Calculated properties

InGaZnO₄ in a low-density amorphous state at 5.53 g/cm³, nearest metal to an H on metal at an O vacancy holding one H (charge +1) by HSE06 ΔSCF on r2SCAN geometries (remark: not checked against measurements; a learned potential made the glass; without the cell's charged background, about 0.2 eV higher per unit of positive charge; some sites include a lasting rearrangement of the glass) => average Ga 2p chemical shift at 14 gallium sites from the mean gallium binding energy in the defect-free film 0.22 eV, lowest Ga 2p chemical shift from the mean gallium binding energy in the defect-free film (14 sites where the atom is gallium) -0.35 eV, Ga 2p binding energy minus its mean over Ga atoms in the defect-free film, highest of 14 sites where the atom in question is Ga 0.92 eV, average Ga 2p binding energy of the 11 sites bonded to 3 O and 1 H minus the average for Ga in the defect-free film 0.24 eV, average Ga 2p binding energy of the 3 sites bonded to 4 O and 1 H minus the average for Ga in the defect-free film 0.16 eV, average Zn 2p chemical shift at 4 zinc sites from the mean zinc binding energy in the defect-free film 0.63 eV
amorphous Ga₂O₃ (a-Ga₂O₃), Ga atom (with a share of the trapped electrons; neighbours O at 1.90, 1.93, 2.05 and 2.19 Å; nearest metal Ga at 2.36 Å; 1.92 Å from the defect) at an O vacancy holding one H (charge -1; as H on metal; the missing O was bonded to 3 Ga; nearest metals Ga at 1.7 Å, Ga at 1.9 Å, Ga at 2.2 Å, Ga at 2.7 Å and Ga at 3.2 Å) by HSE06 ΔSCF on r2SCAN geometries (remark: not checked against measurements; a learned potential made the glass; metals trap two of the electrons, and in HSE06 such forms are almost never as stable as charge +1; without the cell's charged background, about 0.2 eV higher per unit of positive charge) => E_B(Ga 2p) − ⟨E_B(Ga 2p, defect-free film)⟩ -0.80 eV